BiCs6SbS6 in #160 was studied in PET-OMAD-S (machine-learned potential), where its shear modulus (Hill average) equals 3.92 GPa, its Young's modulus (Hill average) equals 10.42 GPa, its elastic constant C11 equals 14.45 GPa, its elastic constant C12 equals 2.87 GPa, its elastic constant C13 equals 14.07 GPa and its elastic constant C33 equals 33.11 GPa. Within HISS, Lu2ZnNi2 in Immm (-4.5% uniaxial strain along [100], other dimensions held) is found to have a computed band gap of 0.00 eV. Within DFT (PBEsol), TaZr4C5 in #87 is found to have a density of states within about 0.2 eV of the Fermi level of 0.207 states/eV per atom, a shear modulus (Hill average) of 190.1 GPa, a Young's modulus (Hill average) of 457.7 GPa, an elastic constant C11 of 535.1 GPa, an elastic constant C12 of 129.6 GPa and an elastic constant C13 of 110.6 GPa. In2BiS in P4/mmm was studied in PET-OMat-S (machine-learned potential), where its elastic constant C44 equals 13.11 GPa, its Poisson's ratio (Hill average) equals 0.320, its longitudinal speed of sound in a polycrystal equals 3.297 km/s, its transverse speed of sound in a polycrystal equals 1.696 km/s and its elastic Debye temperature equals 186.9 K. FeIrScB2 in #119 was studied in HISS, where its density of states within about 0.2 eV of the Fermi level equals 0.232 states/eV per atom, its spin polarisation near the Fermi level equals 20.39 % and its largest spin moment on one atom equals 2.798 μB. Within MACE-MPA-0 (machine-learned potential), PdBaO3 in #186 is found to have a bulk modulus of 62 GPa. Ge2Te5 in #12 (+3.6% shear strain between [100] and [010]) was studied in optPBE-vdW, where its energy relative to the unstrained cell equals 1.824 meV/atom and its shear stress equals 0.478 GPa. GeSi2O6 in #21 (+1.6% biaxial strain in the (001) plane, other dimensions held) was studied in HSE06@PBE, where its computed smallest direct gap equals 6.545 eV. SnCa3F2 in #63 (at 1.5 GPa) was studied in HSE06 hybrid DFT, where its lattice constant a equals 8.929 Å, its lattice constant b equals 11.50 Å, its lattice constant c equals 5.244 Å, its density equals 3.416 g/cm³, its mean distance to the nearest neighbour equals 2.446 Å and its shortest distance from Sn to its first shell of neighbours equals 3.305 Å. Within DFT (PBEsol), MnDySb2 in #129 is found to have a density of states within about 0.2 eV of the Fermi level of 2.085 states/eV per atom, a spin polarisation near the Fermi level of -66.04 % and a largest spin moment on one atom of 4.617 μB. La2Mg2Sb2P in #139 was studied in DFT-LDA, where its density of states within about 0.2 eV of the Fermi level equals 0.349 states/eV per atom. SnSiO3 in #63 was studied in r2SCAN+D3(BJ) (remark: doubtful: it includes the strain energy of another functional's geometry), where its energy of formation equals -2.01 eV/atom. Within DFT (PBEsol), In2Ag4Ca3 in #12 (+2.4% uniaxial strain along [100], other dimensions held) is found to have a density of states within about 0.2 eV of the Fermi level of 0.581 states/eV per atom, an energy relative to the unstrained cell of 2.757 meV/atom and a uniaxial stress, positive in tension of 1.467 GPa. Ga3BN3P in #8 was studied in r2SCAN meta-GGA, where its volume equals 11.9 Å³/atom. Pd11Mn in #71 (-1.6% biaxial strain in the (001) plane) was studied in r2SCAN meta-GGA (remark: not the ground state), where its density of states within about 0.4 eV of the Fermi level equals 1.148 states/eV per atom, its spin polarisation near the Fermi level equals -16.10 % and its largest spin moment on one atom equals 4.193 μB. Within r2SCAN meta-GGA, HgSnPb3Te5 in #160 is found to have a volume of 33.1 Å³/atom. Cs2TaOBr5 in I4mm (on the lattice of Cs2TaOCl5) was studied in GW (G0W0@HSE06), where its computed band gap equals 4.50 eV. Within r2SCAN meta-GGA, CuPt4Ni3 in #123 (remark: doubtful; without LO-TO splitting) is found to have a top optical phonon of 244 cm-1. Within LAK, PtTiSi2 in #47 (-3% uniaxial strain along [010]) is found to have a computed band gap of 0.00 eV. Al4BAs5 in #119 (on the lattice of Al4BP5) was studied in mTASK, where its mean electron mass equals 0.33 m_e. Within DFT (PBEsol), Fe3LaO4 in #223 is found to have a net moment of 0.89 μB/atom. Within vdW-DF-cx, Na2MnSnS4 in I-4 (on the lattice of Na2MnSnSe4) is found to have a largest spin moment on one atom of 4.430 μB. MnCu4Si2S7 in #5 was studied in TASK, where its mean electron mass equals 1.26 m_e. Within PBEsol+SOC, AlMo2Ni3 in #123 is found to have a density of states within about 0.2 eV of the Fermi level of 0.830 states/eV per atom.